Calculated properties

We ran HISS on B2 RuV and found that its density of states within about 0.4 eV of the Fermi energy is 1.065 states/eV per atom.
We ran rev-vdW-DF2 on a vanadium atom occupying a titanium lattice site in Ni₂Rh₄Ti₂B (I4/mmm) (1 of 8 replaced) and found that its density of states within about 0.4 eV of the Fermi energy is 0.597 states/eV per atom.
We ran optB88-vdW on a bismuth atom occupying an antimony lattice site in Hf₂Sb (I4/mmm) (1 of 16 replaced) and found that its density of states within about 0.4 eV of the Fermi energy is 0.700 states/eV per atom.
We ran DFT (LDA) on a neutral Zr-on-Sc antisite in ScZrZn2 (Fm-3m) (32-atom cell) and found that its density of states within about 0.4 eV of the Fermi energy is 0.844 states/eV per atom.